DFT results

Q: What does ωB97M-V//ωB97X-D3(BJ) give for the gas-phase dissociative ionization e⁻ + HfF4(CO) → HfF3(CO)⁺ + F + 2 e⁻ (remark: not checked against measurements)?
A: The thermochemical onset at 0 K is 13.81 eV.

Task: estimate the DFT-r2SCAN result for an added N atom (bonded to 1 Ti at 1.89 Å and 2 Hf at 1.96 to 2.07 Å; 2.0 Å into the amorphous HfO2 from the electrode's outer plane) at N on O's site (2.0 Å into the amorphous HfO2 from the electrode's outer plane) in a stack of HfO₂/SiO₂ (both amorphous) between (001)-oriented TiN electrodes with O added at an areal density of 1.7 nm⁻² (remark: one small model of the interface).
Answer: nitrogen net charge from Bader partitioning of the ground-state density -1.58 e and electron accumulation on the atom upon its core ionization, counted over bands within approx. 1 eV of the Fermi level -0.01